Computed values

TaF₅/α-quartz SiO₂(0001), geminal silanol density 9.7 nm⁻², molecular adsorbate, areal density 0.70 nm⁻²
functional: r2SCAN+rVV10
deformation energy of the surface: 0.44 eV
adsorbate contribution to the deformation energy: 0.43 eV
interaction energy between the deformed adsorbate and the deformed surface: -2.12 eV
Ec^nl contribution to E_ads: -0.26 eV
adsorption ΔZPE: 0.02 eV
highest harmonic ν̃ of the adsorbate: 739 cm⁻¹

β-silicon nitride (P6₃/m), Au_{Si}, total spin moment of 0 μB in the -1 charge state and 1 μB in the -2 charge state, with a metastable structure in the -2 charge state
functional: r2SCAN
remark: the spin is unsure; such values missed their lab check
PL FWHM (0 K, electron capture, initial charge -1): 0.49 eV
photoluminescence linewidth at 0 K for recombination of a valence-band hole with the defect in charge state -2: 0.47 eV

free-standing (010) slab of monoclinic (P21/c) HfO₂ with 6 cation layers, 1 O adsorbed as peroxide per 26 Å² cell on each surface
functional: r2SCAN+rVV10
remark: not checked against measurements
interlayer spacing between cation layers 1 and 2 (numbered from the surface, averaged over both faces): 2.365 Å
interlayer spacing between cation layers 2 and 3 (numbered from the surface, averaged over both faces): 2.637 Å
interlayer spacing between cation layers 3 and 4 (numbered from the surface, averaged over both faces): 2.571 Å

zinc blende ZnO doped with Sc on 4.17% of cation sites, charge-compensated by cation vacancies on 2.08% of cation sites, unstressed, disorder represented by a single Zn₄₅Sc₂O₄₈ quasirandom cell
functional: LDA
remark: not checked against measurements
total energy difference with respect to the wurtzite phase: 15.8 meV per formula unit

amorphous InGaZnO4 of low density (4.75 g/cm³), O atom (bonded to 2 In and 1 Ga; 3.89 Å from the defect) at an O vacancy (charge +2; the missing O was bonded to 3 In; nearest metals In at 2.3 Å, In at 2.5 Å, In at 2.7 Å, Ga at 3.2 Å and Ga at 3.6 Å)
functional: HSE06 on r2SCAN geometries
remark: such values missed their lab check; a learned potential made the glass
¹⁷O C_Q: 4.91 MHz

interstitial B at the coincidence interface of tetragonal WSi2(110) with Ti-terminated TiN(111), one solute atom per 0.71 nm², matched at 4:9 surface cells, rotated by 0.2°, TiN strained by 1.2% and 0.4%
functional: r2SCAN
remark: this method missed its lab check; an idealized interface, with no sites tried inside the TiN; the conductor would break within itself first
Rice-Wang change in cleavage work per impurity atom (negative when embrittling), impurity left on the TiN side of the cleaved interface: 0.19 eV
ΔW_sep (solute on the TiN fracture surface): 0.04 J/m²

single Cu adatom on Mo(110) with Ru in a quarter of its top layer
functional: PBEsol
remark: the same calculation in r2SCAN+rVV10 missed its lab check on metal adatoms; the added element's arrangement is assumed
energy change on adsorbing an isolated atom on the surface (negative if bound): -3.787 eV

aqueous cleavage of the Si-N bond of Si(SiH3)(NH2)2-NHSiH3 (a cluster model of silicon-rich nitride) by HF, associative pathway, second alternative to the lowest one located, 3 additional explicit waters, etchant concentration 1 mol/L
functional: PBE0-D3(BJ)/SMD//B3LYP-D4
remark: this method missed its lab check; ωB97M-V's Si-N barriers are far below those from measured etch rates
largest free energy barrier at 25 °C measured from the reactants or any preceding minimum: 77.8 kJ mol⁻¹

shorted MIM capacitor with a wurtzite ZnO(0001) dielectric and Ir(111) electrodes, 8 cation planes in the film, lattice mismatch taken up by straining the fcc iridium, sharp-interface monodomain model
functional: PBEsol on r2SCAN+rVV10 geometries
remark: the same calculation in HSE06 missed its lab check; carriers spilled into the film in r2SCAN+rVV10, so barriers and fields reflect a pinned band edge, not the interface
electron injection barrier at the electrode from which the polarization points away: -0.67 eV
n-type SBH (polarization into the interface): 0.14 eV
hole SBH at the interface on the tail side of the polarization vector: 1.38 eV
hole barrier Φh at the interface with positive bound polarization charge: 0.57 eV

clean cobalt (0001) surface, reaction Hf(NMe2)4 → Hf(NMe2)3* + NMe2* (Hf(NMe2)4 = tetrakis(dimethylamido)hafnium) at a full inhibitor layer of aniline (bound by aniline → C6H6N* + ½ H2; 2.0 per nm²), less one molecule per cell,, 1.47 nm² of surface per supercell
functional: optB88-vdW//r2SCAN+rVV10
remark: not checked against measurements; from a constrained structure, not a true saddle; the top may be a constrained point on the way into the layer
energy of the transition state with respect to the separated reactants: -1.27 eV

gas-phase reaction Hf(OH)(OMe)3 → Hf(OH)(OMe)2 + OMe
functional: a collision-limit estimate on ωB97M-V//PBE0-D3(BJ)
remark: not checked against measurements
log10 of the upper limit to the high-pressure-limit rate constant (s⁻¹) at 200 °C: -34.5
log10 of the upper limit to the high-pressure-limit rate constant (s⁻¹) at 300 °C: -25.2
log10 of the upper limit to the high-pressure-limit rate constant (s⁻¹) at 400 °C: -18.6

germanium, Si_{Ge}-N_{Ge} pair, at the measured lattice, charge -1, atom: Ge with 1 N at 1.97 Å and 3 Ge at 2.45 to 2.54 Å, 2.0 Å from the defect
functional: HSE06 ΔSCF on r2SCAN geometries
remark: such values missed their lab check; one k-point can split like atoms by about 0.3 eV
change in germanium 2p binding energy from its perfect-crystal value: 0.39 eV